Computed values

At the SevenNet-l3i5 (machine-learned potential) level, Re3SnGe2 (No. 191) shows an elastic stiffness c44 of 8.37 GPa, a Poisson's ratio (Voigt–Reuss–Hill average) of 0.435, a longitudinal acoustic velocity (polycrystalline average) of 3.873 km s⁻¹, an aggregate shear-wave velocity V_S of 1.311 km s⁻¹ and a θ_D from elastic constants of 167.7 K. At the MACE-MPA-0 (machine-learned potential) level, BaAu2AgZn2 (No. 164) shows an elastic stiffness c44 of 18.75 GPa, a Poisson's ratio (Voigt–Reuss–Hill average) of 0.320, a longitudinal acoustic velocity (polycrystalline average) of 2.859 km s⁻¹, an aggregate shear-wave velocity V_S of 1.471 km s⁻¹ and a θ_D from elastic constants of 172.6 K.